DFT results

bare CoSi2(111), ending in a Si-Co-Si trilayer, ordered monolayer of the phosphonic acid C18H39O3P (R-PO(OH)2 → RPO3H* + ½ H2, R = octadecyl), packing density 4.1 molecules/nm², 2 per supercell; BEEF-vdW on rev-vdW-DF2 geometries (remark: not checked against measurements); work function of the bare surface 5.37 eV
(111) face of bare iridium, ordered monolayer of the phosphonic acid C11H25O4P (R-PO(OH)2 → RPO3H* + ½ H2, R = 11-hydroxyundecyl), packing density 4.49 molecules/nm², 2 per supercell; optB88-vdW on rev-vdW-DF2 geometries (remark: not checked against measurements; noisy by about 0.05 eV); work function of the bare surface 5.77 eV
(110) face of bare tantalum, ordered monolayer of the carboxylic acid C12H25NO2 (R-COOH → RCOO* + ½ H2, R = 11-aminoundecyl), packing density 3.72 molecules/nm², 2 per supercell; BEEF-vdW on rev-vdW-DF2 geometries (remark: not checked against measurements); work function of the bare surface 5.01 eV
(111) face of bare gold, ordered monolayer of the amine C6H7N (R-NH2 → RNH2*, R = phenyl), packing density 4.58 molecules/nm², 2 per supercell; r2SCAN+rVV10 on rev-vdW-DF2 geometries (remark: not checked against measurements; without the herringbone reconstruction); work function of the bare surface 5.29 eV
clean Ta-terminated θ-TaN(0001), ordered monolayer of the amine C8H19N (R-NH2 → RNH2*, R = octyl), packing density 4.48 molecules/nm², 1 per supercell; optB88-vdW on rev-vdW-DF2 geometries (remark: not checked against measurements; noisy by about 0.05 eV); work function of the bare surface 5.27 eV
(110) face of bare copper, ordered monolayer of the amine C6H7N (R-NH2 → RNH2*, R = phenyl), packing density 3.72 molecules/nm², 1 per supercell; r2SCAN+rVV10 on rev-vdW-DF2 geometries (remark: not checked against measurements); work function of the bare surface 4.55 eV
(111) face of bare rhodium, ordered monolayer of the amine C6H7N (R-NH2 → RNH2*, R = phenyl), packing density 4.6 molecules/nm², 2 per supercell; BEEF-vdW on rev-vdW-DF2 geometries (remark: not checked against measurements); work function of the bare surface 5.36 eV
bare Al(111), ordered monolayer of the amine C8H19N (R-NH2 → RNH2*, R = octyl), 4.15 molecules per nm², 2 per cell; rev-vdW-DF2 (remark: not checked against measurements); work function of the bare surface 4.23 eV
(111) face of bare silver, ordered monolayer of the amine C12H27N (R-NH2 → RNH2*, R = dodecyl), packing density 5.56 molecules/nm², 2 per supercell; optB88-vdW on rev-vdW-DF2 geometries (remark: not checked against measurements; noisy by about 0.05 eV); work function of the bare surface 4.79 eV
(0001) face of bare titanium, ordered monolayer of the amine C10H6F17N (R-NH2 → RNH2*, R = 1H,1H,2H,2H-perfluorodecyl), packing density 2.69 molecules/nm², 1 per supercell; rev-vdW-DF2 (remark: not checked against measurements; r2SCAN+rVV10's magnetism here may be an artefact); work function of the bare surface 4.56 eV
clean TiN(100), ordered monolayer of the carboxylic acid C13H23F3O2 (R-COOH → RCOO* + ½ H2, R = 12,12,12-trifluorododecyl), packing density 4.48 molecules/nm², 2 per supercell; optB88-vdW on rev-vdW-DF2 geometries (remark: not checked against measurements; noisy by about 0.05 eV); work function of the bare surface 3.18 eV
clean RuO2(110), ordered monolayer of the carboxylic acid C9H18O2 (R-COOH → RCOO* + H*, R = octyl, H* on a surface anion), packing density 2.55 molecules/nm², 1 per supercell; rev-vdW-DF2 (remark: not checked against measurements; r2SCAN+rVV10's magnetism here may be an artefact); work function of the bare surface 5.70 eV
(110) face of bare tungsten, ordered monolayer of the carboxylic acid C7H5F9O2 (R-COOH → RCOO* + ½ H2, R = 1H,1H,2H,2H-perfluorohexyl), packing density 2.83 molecules/nm², 1 per supercell; r2SCAN+rVV10 on rev-vdW-DF2 geometries (remark: not checked against measurements); work function of the bare surface 5.03 eV
(111) face of bare platinum, ordered monolayer of the phosphonic acid C12H24F3O3P (R-PO(OH)2 → RPO3H* + ½ H2, R = 12,12,12-trifluorododecyl), packing density 5 molecules/nm², 1 per supercell; r2SCAN+rVV10 on rev-vdW-DF2 geometries (remark: not checked against measurements); work function of the bare surface 5.84 eV
(111) face of bare nickel, ordered monolayer of the alkyne C10H18 (R-C≡CH → RCC* + ½ H2, R = octyl), packing density 3.85 molecules/nm², 1 per supercell; optB88-vdW on rev-vdW-DF2 geometries (remark: not checked against measurements; noisy by about 0.05 eV); work function of the bare surface 5.39 eV